Simulation summary

Formula, Symmetry, Functional, Calculated band gap [eV]
Mg2BeSi3N6, P1, r2SCAN, 5.2
AuGaTe2, I-42m, r2SCANh, 1.2
CaIn2Te4, P4/nbm, r2SCAN, 0.8
Ca3AlAs3, Cmce, G0W0 with spin-orbit coupling, 2.0